At the r2SCAN+rVV10 level, the (11-20) face of Ge1 Pb4 S4 Te1 [#160] shows a surface energy of 0.55 J/m².

According to r2SCAN, the (010) face of S1 Sb1 Sc3 [#15] has a surface energy of 0.89 J/m².

At the r2SCAN level, the (001) face of Mg16 O32 Si1 Ti7 [#5] (remark: may be polar) shows a surface energy of 1.94 J/m².

According to r2SCAN+rVV10, the (31-1) face of yttrium hafnium nitride (Y2Hf2N3) [#12] has a surface energy of 1.55 J/m².